Simulation summary

formula	space group	system	functional	remark	formation energy per atom [eV per atom]
NbVCr4	F-43m	1/1 SL	DFT (PBEsol)	-	0.0
Cs2NiRhS4	P2/m	1/1 SL	r2SCAN meta-GGA	-	-0.8
Zr4C	Pm-3m	-	SCAN	doubtful: it includes the strain energy of another functional's geometry	-0.3
BSiGeAs	P-4	2/2 SL	PET-MAD-S 1.6 (machine-learned potential)	-	0.0